Simulation summary

Cr3O5 (space group C2/c, no. 15) / r2SCAN+U / shear modulus G: 115 GPa / Young's modulus: 293 GPa